Q: What does optB88-vdW//rev-vdW-DF2 give for Ru(dmbd) adsorbed on Ru(10-11) (dmbd: 2,3-dimethylbutadiene) (remark: the same calculation in rev-vdW-DF2 missed its lab check)?
A: The energy of formation from Ru(s), CH4(g) and H2(g) is 4.04 eV.

Q: What does PBEsol on r2SCAN geometries give for a neutral missing nitrogen atom (Va(N)) in vanadium mononitride (VN) (space group #187) (remark: not checked against measurements)?
A: The defect formation energy with N2 as the reference is 3.91 eV.

Q: What does HISS give for interstitial H near the interface of HfO2/SiO2 on Si(110) (1.7 Å into the amorphous SiO2 from interface 4, the lower (110) face of Si against SiO2, bonded to 1 O at charge +1, bonded to 2 Hf at charge -1, Fermi level at the VBM of Si, against H2 molecules) (remark: one site in one model; its depth differs with its charge; not checked against measurements)?
A: The defect formation energy E_f for q = -1 is 2.48 eV.

Task: estimate the r2SCAN+rVV10//rev-vdW-DF2 result for atomic O adsorbed on Rh(111) precovered with 7.9 O per nm² (1.01 nm² cell) (remark: the same calculation in rev-vdW-DF2 missed its lab check on clean surfaces; the slab's lower magnetic state isn't used).
Answer: E_f (vs. H2O(g), H2(g)) 1.22 eV and change in E_ads with respect to the pristine surface (positive = less strongly bound) 1.05 eV

Q: What does r2SCAN meta-GGA give for a water interstitial (H2O or 2 OH) in amorphous In-Ga-Zn oxide of atomic ratio In:Ga:Zn = 2:1:2 (at a site beside a void where it rests at charge 0 as two hydroxyls, with O bonded to In at 2.10 Å, In at 2.12 Å, and O bonded to Zn at 2.06 Å, Zn at 2.16 Å, In at 2.32 Å, Fermi level at the conduction band minimum, against water vapour) (remark: a learned potential made the glass; not checked against measurements, and a related check on crystals missed; without dispersion; one site in one model; includes a lasting rearrangement of the glass)?
A: The E^f (q = 0) is -1.37 eV.

Q: What does RPBE//rev-vdW-DF2 give for SiClI adsorbate on the silicon-terminated (112) face of tetragonal-phase MoSi2 (remark: the same calculation in rev-vdW-DF2 missed its lab check)?
A: The E_form using HCl, SiH4, HI and H2 gases as references is -1.50 eV.

Q: What does RPBE//rev-vdW-DF2 give for CH2CHCH(CH2)O adsorbed on the Ir (111) facet (remark: the same calculation in rev-vdW-DF2 missed its lab check)?
A: The formation energy relative to CH4(g), H2O(g) and H2(g) is 5.27 eV.

Q: What does r2SCAN+rVV10//rev-vdW-DF2 give for SiFCH3 adsorbed on W(110) (remark: the same calculation in rev-vdW-DF2 missed its lab check)?
A: The E_form using CH4, SiH4, HF and H2 gases as references is -2.50 eV.

Q: What does r2SCAN+rVV10//rev-vdW-DF2 give for adsorbed Al(CH3CH(CH2)CH3)3F on the Al–Ir-terminated (110) surface of IrAl (remark: the same calculation in rev-vdW-DF2 missed its lab check; a bond is so stretched that an adsorbate may be little more than its pieces)?
A: The formation energy (reference phases: Al(s), CH4(g), HF(g), H2(g)) is 5.27 eV.

Task: estimate the r2SCAN meta-GGA result for O_i in a melt-quenched a-InGaZnO4 model, dT/dt = -270 K/ps during the quench (at a site where it rests at charge 0 as a peroxide ion, with O bonded to Ga at 2.05 Å, and O bonded to Zn at 1.98 Å, In at 2.28 Å, In at 2.29 Å, Fermi level at the conduction band minimum, against ½O2) (remark: a learned potential made the glass; not checked against measurements, and a related check on crystals missed; one site in one model; includes a lasting rearrangement of the glass).
Answer: E^f (q = -2) -0.90 eV

Q: What does r2SCAN meta-GGA give for a-In-Ga-Zn-O (In:Ga:Zn = 1:1:2) containing an O_i defect (at a site where it rests at charge 0 as a peroxide ion, with O bonded to Ga at 1.93 Å, In at 2.19 Å, and O bonded to In at 2.07 Å, Zn at 2.20 Å, Fermi level at the conduction band minimum, against ½O2) (remark: a learned potential made the glass; not checked against measurements, and a related check on crystals missed; a single hole may be bound too weakly; one site in one model)?
A: The E^f (q = -1) is 0.22 eV.

Q: What does HISS give for O interstitial near the amorphous HfO2/amorphous InGaZnO4 interface (3.9 Å into the amorphous HfO2 from interface 1, bonded to 3 Hf + 1 O at charge +2, bonded to 3 Hf at charge -2, Fermi level at the VBM of amorphous InGaZnO4, against O2 molecules) (remark: one site in one model; includes a wider rearrangement of the stack; the defect moves or rebonds away from this site; not converged with the cell's size; its depth differs with its charge; not checked against measurements)?
A: The defect formation energy E_f for q = -2 is 4.60 eV.